compound, symmetry, system, method, result, experiment
Ti3Au, P4/mmm, "+2% biaxial strain in the (001) plane, other dimensions held", WC, theoretical band gap 0.00 eV, "unstrained Ti3Au (A15, Pm-3n): band gap = 0 eV (a metal, no gap)"
Ti3WPd2, Cmmm, at 4.5 GPa, r²SCAN, longest distance from Pd to its first shell of neighbours 3.193 Å; change in volume -2.384 %, -